Simulation summary

| formula | space group | case | functional | remark | result |
|---|---|---|---|---|---|
| Zn on the Sn site with a neighbouring S vacancy in a free-standing 1T-SnS2 monolayer | - | - | rev-vdW-DF2 | the same atoms are lower as another defect; an unsure charge correction; such values missed their lab check | (0/+2) transition level above the valence band 0.09 eV; (0/+2) transition level below the conduction band 1.40 eV; (+2/0) transition level referenced to vacuum -6.86 eV |
| zinc-blende GaAs | F-43m | Sn on As's site, charge +1, 2 unpaired electrons | HSE | rough, as its electronic state depends on the k-points | dNN(Sn–Ga) 2.60 Å; Sn–Ga stretching force constant for the nearest Ga atom 6.6 eV/Å²; Sn–Ga distance (2nd to 4th nearest Ga atoms) 2.62 Å; bond-stretching force constant between tin and each of its 2nd to 4th closest gallium atoms 4.3 eV/Å² |
| Si | - | substitutional gold next to a silicon self-interstitial, total spin moment of 1 μB in the 0 charge state and 0 μB in the -1 charge state, with a metastable structure in the 0 charge state | r²SCAN | it has rearranged away from the named sites; one charge is never the lowest (negative U); one vibration describes it poorly; such values missed their lab check | effective harmonic phonon energy of the q = 0 potential energy curve in the 0/-1 configuration coordinate diagram 7 meV; Huang–Rhys factor S for relaxation in charge state -1 from the geometry of charge state 0 33; effective harmonic phonon energy of the q = -1 potential energy curve in the 0/-1 configuration coordinate diagram 11 meV |
| HfZrO4 | Pc | magnesium atom occupying a hafnium lattice site next to a tantalum atom occupying a hafnium lattice site, ferroelectric orthorhombic phase with alternating (001) planes of Hf and Zr, q = -2, S = 1/2, near-C1 symmetry | PBEsol on HSE06 geometries | - | integrated spin density summed over all Hf sites 0.03 electrons; integrated spin density summed over all Mg sites 0.00 electrons; integrated spin density summed over all O sites 0.26 electrons; integrated spin density summed over all Ta sites 0.54 electrons; integrated spin density summed over all Zr sites 0.18 electrons |
| reaction Ti(CH3CH(CH3)O)(NH3)* → Ti(CH3CH(CH3)OH)(NH2)* on N/Ti-terminated TiN(100) | - | - | harmonic transition-state theory on r2SCAN+rVV10//rev-vdW-DF2 | the same calculation in rev-vdW-DF2 missed its lab check on barriers | base-10 logarithm of the reverse reaction rate constant in s⁻¹ at 300 °C 10.5 |
| Si dangling bond (backed by two O and one Si) with added Br near the interface of SiO2 on Si(001) (model 2) | - | within non-crystalline SiO2, 0.9 Å from interface no. 1 | HSE | one site in one model; the defect moves or rebonds away from this site; the site was built around H, so may be tight; a lower structure may be missing; its depth differs with its charge; not checked against measurements | E_bind (isolated Br atom reference, EF = E_VBM(Si), > 0 if bound) 1.80 eV; Eb vs. free Br atom (EF at Si midgap, positive if bound) 2.37 eV; binding energy referenced to a single Br atom in vacuum (n-type limit with EF at the Si CBM, positive for exothermic binding) 2.93 eV |
| iridium adatom on zinc (0001) | - | - | transition-state theory on RPBE | the same calculation in r2SCAN+rVV10 missed its lab check on barriers; the adatom is metastable, as it's lower once it enters or rearranges the surface; the adatom is partly embedded, or the surface buckles under it; the prefactor is assumed, and may be tenfold off | single-path hopping rate in the most favorable direction at 25 °C 0.88 s⁻¹; single-path hopping rate in the most favorable direction at 100 °C 420 s⁻¹; single-path hopping rate in the most favorable direction at 250 °C 520000 s⁻¹; single-path hopping rate in the most favorable direction at 400 °C 2.9e+07 s⁻¹ |
| interstitial O near the interface of SiO2 on Si0.5Ge0.5(001) strained to Si | - | 3.7 Å into the amorphous SiO2 from interface 2, bonded to 1 O + 1 Si at charge 0, bonded to 2 Si at charge -2 | HSE | one site in one model | spin-only total magnetic moment of the supercell, charge state 0 0.00 Bohr magnetons; d_min of the O atom (bond to O, q = 0) 1.451 Å; IAO-based partial atomic charge on O at total charge 0 -0.50 e |
| COOH on PF3-precovered Ir(111) (2.9 PF3/nm²) | - | periodic surface cell of 1.03 square nanometres | optB88-vdW//rev-vdW-DF2 | the same calculation in rev-vdW-DF2 missed its lab check on clean surfaces | energy of formation from H2O(g), CH4(g) and H2(g) 0.86 eV; weakening of adsorption relative to the clean surface (positive if weaker) -0.12 eV |
| clean MgO(100) surface | - | etch step CCl4(g) → CCl3 (on 2 Mg) + Cl (on 2 Mg), where the CCl3 is held only through its Cl, with no bond from its C to the surface (CCl4 breaking its C-Cl bond), lateral cell size: 1.41 nm² | r2SCAN+rVV10 | the saddle may be that of another motion | calculated Eg of the thin slab at the TS, surface states included 0.70 eV |
| hydrogen adatom on rhenium (0001) | - | - | RPBE | the same calculation in r2SCAN+rVV10 missed its lab check on barriers | activation energy for adatom hopping along the easiest direction 0.183 eV |
| BN | F-43m | silicon atom occupying a boron lattice site next to a missing nitrogen atom, +1 charge state, S = 1/2, symmetry close to Cs | r2SCAN on HSE06 geometries | - | integrated spin density summed over all B sites 0.65 electrons; integrated spin density summed over all N sites 0.19 electrons; integrated spin density summed over all Si sites 0.16 electrons |